Calculated properties

* SrZnSb2 [P4/nmm]: r2SCAN+rVV10 Zn 3d orbital occupancy per atom 10, normalized first moment of the occupied Zn 3d projected density of states about E_F -7.93 eV, Sb 5s orbital occupancy per atom 1.8, normalized first moment of the occupied Sb 5s projected density of states about E_F -9.32 eV, Sb 5p orbital occupancy per atom 4.2, normalized first moment of the occupied Sb 5p projected density of states about E_F -2.64 eV
* BaSrCa4 [F-43m]: r²SCAN minimum Ca–Ca interatomic distance 3.78 Å, NN Ba–Ca separation 4.44 Å, NN Sr–Ca separation 4.44 Å
* Li5CrF8 [Cmmm]: r2SCAN+U shifted to the HSE06 gap RI (long-wavelength limit) 1.43, high-frequency dielectric constant 2.04, n(589 nm) 1.44, long-wavelength birefringence 0.020, 589 nm birefringence 0.020, Abbe number 86
* LaNi4Ga [P-6m2]: r²SCAN E_f -0.4 eV/atom
* Li3GaSiO5 [Pna21]: r²SCAN modulus of elasticity in shear 52.3 GPa, modulus of elasticity in tension 131 GPa, ν 0.25, D_calc 3.26 g cm⁻³, inverse volume compressibility 88.7 GPa, universal anisotropy factor A_U 0.06
* Sr2CaPt9 [R-3m]: r²SCAN Fermi-level density of states g(E_F) in the presence of SOC 0.58 per eV per atom
* C6H8CuN10O2 [P21/c]: r2SCAN+rVV10 modulus of the oxygen nuclear quadrupole coupling e²Qq/h 7.49 MHz, highest zero-field quadrupole resonance frequency of the O nuclei 2.08 MHz
* Rb2Sr2US6 [C2/m]: r2SCAN+rVV10 electron effective mass for density of states calculations 32 m0, effective density of states for electrons at room temperature 4.5e+21 cm⁻³, energy offset of the second conduction band from the first 0.31 eV, hole effective mass m_p* 2.3 m0, hole density-of-states effective mass 4.2 m0, effective density of states at the valence band edge at room temperature 2.1e+20 cm⁻³
* Y7Ni2S2 [Imm2]: r²SCAN g(E_F) 0.63 per eV per atom
* Mn4NiIrAl2 [P-4m2]: r²SCAN Al 3p orbital occupancy per atom 2.8, normalized first moment of the occupied Al 3p projected density of states about E_F -3.79 eV
* YbPdGa [Pnma]: r²SCAN volume-specific absorption cross-section σ_abs/V of a small sphere in H₂O (400–700 nm) 24 μm²/μm³, volume-specific absorption cross-section σ_abs/V of a small sphere in H₂O (700–1350 nm) 4.7 μm²/μm³
* cinnabar (mercury sulfide): r2SCAN+rVV10 basal-plane hole effective mass 1.4 m0, hole effective mass along the c axis 3.0 m0
* Pd3Zn5 [Cmmm]: r²SCAN resistivity × MFP, worst axis 13.1 ×10⁻¹⁶ Ω m²
* KGaBr4 [R3c]: r2SCAN + spin-orbit coupling VB spin splitting 0.00 meV, conduction-electron spin splitting 0.00 meV
* α-Sn2P2O7 [P21/c]: r2SCAN + spin-orbit coupling VB spin splitting 0.00 meV, linear-in-k valence-band spin-splitting parameter 0.00 eV Å, conduction-electron spin splitting 0.00 meV, k-linear conduction-band spin-splitting coefficient 0.00 eV Å
* RbK(OH)2 [I4/m]: r²SCAN calculated E_g 4.8 eV